transition-state theory on HSE06-D3(BJ)//r²SCAN+rVV10 run on bare amorphous HfO2, butanethiol adsorbed, 1.19 nm² cell, gas at 10 Pa (remark: not checked against measurements; one patch of a glass that a learned potential made) finished: log10(equilibrium coverage) of the molecularly adsorbed species at 250 °C, as a fraction of sites and with reactions neglected = 0.0
r2SCAN run on amorphous indium gallium zinc oxide with an atomic ratio of In:Ga:Zn = 2:2:1, Ga atom (bonded to 4 O at 1.83 to 1.89 Å), quenched structure 1, no defects (remark: such values missed their lab check; a learned potential made the glass) finished: ⁷¹Ga NMR quadrupolar coupling parameter C_Q = -7.6 MHz, asymmetry parameter η of the electric field gradient tensor = 0.66
PBEsol ΔSCF on r²SCAN+rVV10 geometries run on dehydrated a-SiO2 (strained, exposed Si sites, 1.4 free OH nm⁻²), C atom (in C4H10Ga; bonded to 2 H, C and Ga; one of 2 alike) of reacted GaEt3 (split into C4H10Ga (on O) and C2H5 (on Si)), adsorbed at a surface density of 0.69 × 10¹⁴ per cm² (remark: its lab check passed, but had no case like this; one small patch, and a learned potential made the glass; the surface is metastable, as it has a lower form; other products may be lower) finished: C 1s XPS binding energy referred to the vacuum level of the surface before adsorption and calibrated to a single measured peak = 289.64 eV
rev-vdW-DF2 with spin-orbit coupling run on 1L-MoSe2 on 1L-WSe2 (antiparallel, AbA CbC), sites lettered from the bottom, anions in capitals, strained to a common lattice, doped by two symmetric gates, carriers at 300 K, atoms held fixed, steps are vacuum above minus below, each extrapolated to the plane midway between the outermost atoms (remark: the same calculation in r2SCAN+rVV10 missed its lab check) finished: potential step at a hole density of 3×10¹³ cm⁻² = -202.8 mV, potential step at a hole density of 1×10¹³ cm⁻² = -120.2 mV, potential step at a hole density of 0.3×10¹³ cm⁻² = -63.8 mV, electrostatic potential difference across the undoped stack = -39.0 mV, Δφ (0.3×10¹³ electrons/cm²) = -48.6 mV, Δφ (1×10¹³ electrons/cm²) = -67.9 mV
r²SCAN+rVV10//rev-vdW-DF2 run on decomposition of surface-bound AlHF2 to surface-bound AlF2 and hydrogen adatom on W(110) (remark: the same calculation in rev-vdW-DF2 missed its lab check) finished: forward barrier E_a,fwd, referenced to the adsorbed reactant = 0.01 eV, transition-state energy relative to the gas-phase reactant = -2.92 eV
r²SCAN+rVV10 on r²SCAN geometries run on an extra La atom in amorphous AlN, mean over cells' lowest sites (remark: not checked against measurements; a learned potential made the glass) finished: charge-state transition level (3+/1+) referenced to the VBM = 1.13 eV
optB88-vdW on rev-vdW-DF2 geometries run on clean copper (100) surface, ordered monolayer of the thiol C11H24S (R-SH → RS* + ½ H2, R = undecyl) (remark: not checked against measurements; without the metal adatoms that real thiolates bind; a small difference, which magnifies errors) finished: differential reaction energy per molecule from 3.94 to 4.51 molecules/nm² (negative = favorable) = -2.2 eV, differential reaction energy per molecule from 4.51 to 5.26 molecules/nm² (negative = favorable) = -3.0 eV
r²SCAN with HSE06 band edges run on GaAl7N8 [Cm], interstitial Cr, an ordered alloy (remark: a lower state may be missing; less sure for a partly filled d or f shell; the host's gap may be too narrow) finished: charge-state transition level (1+/0) referenced to the VBM = 4.14 eV, charge-state transition level (1+/0) under the CBM = 1.09 eV
r2SCAN run on substitutional Cu at the Ru site of the Σ5 (310)[001] symmetric tilt grain boundary in CsCl-type RuAl, X_Ru substitutional at the GB, distance to GB plane 3.2 Å, one X atom per 0.84 nm² (remark: not checked against measurements) finished: E_seg vs. substitutional solute in bulk RuAl (E_seg < 0: segregation favored) = 0.29 eV
harmonic transition-state theory on optB88-vdW//rev-vdW-DF2 run on SiH2CH3* → CH3* + SiH2* on Ir(111) (remark: the same calculation in rev-vdW-DF2 missed its lab check on barriers; only an estimate, as no saddle converged; a reactant or product has no intact minimum) finished: log10 of the reverse rate constant in s⁻¹ at 300 °C, per site at unit coverages = 6.5
rev-vdW-DF2 run on H-adsorbed IrSi(011) (Si termination, axis order b < a < c), supercell area of 1.57 nm² (remark: not checked against measurements) finished: E_f per adsorbate at 0.6 nm⁻² (average, referenced to H2(g)) = -0.36 eV, E_f per adsorbate at 7.6 nm⁻² (average, referenced to H2(g)) = -0.48 eV, E_f per adsorbate at 10.2 nm⁻² (average, referenced to H2(g)) = -0.49 eV, E_f per adsorbate at 12.7 nm⁻² (average, referenced to H2(g)) = -0.44 eV, E_f per adsorbate at 17.8 nm⁻² (average, referenced to H2(g)) = -0.30 eV
transition-state theory on r²SCAN+rVV10 run on carbon-doped oxide (SiCOH) with one CH3 per Si (amorphous Si22C22O33H66 model), one Ne atom, at the migration bottleneck of one glass model, centred 1.57 Å from the nearest atom before gas insertion, tightest contact 2.44 Å from guest Ne to host H (remark: not checked against measurements; the glass is a bond-switching model; what the saddle joins is unconfirmed; the barrier is only a lower bound for its path; one of the path's saddles is unconfirmed, so the barrier may be too low; uncertain by an order of magnitude or more; a real film may be far more permeable) finished: log10 permeability coefficient (mol m⁻¹ s⁻¹ Pa⁻¹) for that cell at 25 °C, dilute gas = -15.7, log10 permeability coefficient (mol m⁻¹ s⁻¹ Pa⁻¹) for that cell at 200 °C, dilute gas = -14.8, log10 permeability coefficient (mol m⁻¹ s⁻¹ Pa⁻¹) for that cell at 400 °C, dilute gas = -14.3